DFT results

According to spin-polarised G0W0 from r2SCAN+U, ScV2O6 (Cm) (start: r²SCAN+U) has an energy of the lowest unoccupied d state above the CBM (G0W0 from r2SCAN+U) of 0.00 eV.